{"compound": "cubic ScRhPd6", "space_group": "Fm-3m, no. 225", "method": "DFT-PBE", "magnetic moment per atom [μB per atom]": 0.0}
{"compound": "rhombohedral Ba2La2CoTe2O12", "space_group": "R-3, no. 148", "method": "r2SCAN+U", "crystal density [g/cm³]": 6.71, "energy relative to competing phases [meV/atom]": -6}
{"compound": "tetragonal Pt2CrO6", "space_group": "P42/mnm, no. 136", "method": "r2SCAN+U", "crystal density [g/cm³]": 9.50, "energy relative to competing phases [meV/atom]": -3, "electronic DOS g(EF) [per eV per atom]": 0.37}
{"compound": "rhombohedral Co3SbO6", "space_group": "R3, no. 146", "method": "r2SCAN+U", "volume [Å^3/atom]": 10}
{"compound": "rhombohedral InAsO3", "space_group": "R3m, no. 160", "method": "DFT-r2SCAN", "enthalpy of formation [eV/atom]": -1.5}
{"compound": "tetragonal SnI2F2", "space_group": "I4/mmm, no. 139", "method": "DFT-HSE06", "computed smallest direct band-gap energy Eg,dir [eV]": 1.35}
{"compound": "orthorhombic yttrium hafnate", "space_group": "Amm2, no. 38", "method": "DFT-r2SCAN", "volume [Å^3/atom]": 13}
{"compound": "SbF3", "space_group": "Ama2", "method": "r2SCAN+D4", "electron effective mass in the lightest direction [mₑ]": 1.36, "effective electron mass mn* in the direction of largest mass [mₑ]": 1.92, "electron effective mass for density of states calculations [mₑ]": 1.60, "splitting between the lowest and next conduction bands at the conduction band minimum [eV]": 1.62, "closest approach in energy of the next band to the lowest conduction band in the vicinity of the CBM [eV]": 1.31, "lowest hole effective mass in any crystal direction [mₑ]": 1.97}
{"compound": "rhombohedral KV4C3O2", "space_group": "R-3m, no. 166", "method": "DFT-r2SCAN", "volume [Å^3/atom]": 10}
{"compound": "orthorhombic YCoB4", "space_group": "Cmmm, no. 65", "method": "DFT-r2SCAN", "volume [Å^3/atom]": 9}
{"compound": "Sb2O5", "space_group": "C2/c", "method": "r2SCANh", "computed energy band gap [eV]": 2.3, "experimental value": "Sb2O5 (phase not stated): band gap 3.0 eV (anodic passive film on the metal)"}
{"compound": "rhombohedral MnNi2Zn2", "space_group": "R-3m, no. 166", "method": "DFT-r2SCAN", "magnetic moment per atom [μB per atom]": 0.9}
{"compound": "ThRuTe", "space_group": "F-43m", "method": "DFT-r2SCAN", "crystal density [g/cm³]": 10.27, "energy relative to competing phases [meV/atom]": 96, "E_coh [eV/atom]": 5.67}
{"compound": "orthorhombic LiNi3H5", "space_group": "Cmcm, no. 63", "method": "DFT-r2SCAN", "enthalpy of formation [eV/atom]": -0.1}
{"compound": "rhombohedral barium bismuth oxide", "method": "mBJ", "computed difference between the lowest direct gap and the fundamental band gap in mBJ [eV]": 0.92}
{"compound": "MgAgAs-type YAuPb", "method": "DFT-PBE", "computed energy band gap [eV]": 0.0}